Computed values

ordered Si1.5Ge0.5C (space group Cc, monoclinic), (001) plane strained biaxially by -1.2% by GGA-PBEsol -> volume 13.0 Å³ per atom
ScInN2 (space group R-3m) by PET-MAD-S 1.6 (machine-learned potential) -> volume 11.9 Å³ per atom
Ti3Ag5 (space group P4/mmm, tetragonal) by PET-OMat-S (machine-learned potential) -> volume 17.4 Å³ per atom
ordered Mg0.5Zn0.5O (space group Pmn21, orthorhombic), +1.5% axial strain in the [001] direction by rigid-ion Morse (force field) -> volume 11.9 Å³ per atom
ordered Hf0.5Zr0.5NiSi2 (space group Pm, monoclinic), (001) plane strained biaxially by +0.75% by GGA-PBEsol -> volume 14.0 Å³ per atom
In2AlAs3 (space group I-4m2, tetragonal), -2% axial strain in the [110] direction by r²SCAN -> volume 26.3 Å³ per atom
ordered CdSe0.5S0.5 (space group P-4m2, tetragonal), -1% axial strain in the [100] direction by CHGNet 0.3.0+D3(BJ) (machine-learned potential) -> volume 26.9 Å³ per atom
TiSiO4 (space group P-6m2), +2% uniaxial strain along [1-100] by PET-OMAD-S (machine-learned potential) -> volume 20.6 Å³ per atom